DFT results

## Cd2SeTe (space group R3m), (11-20) surface, 8.9 Å film
HSE06@PBE results
electron affinity χ: 3.88 eV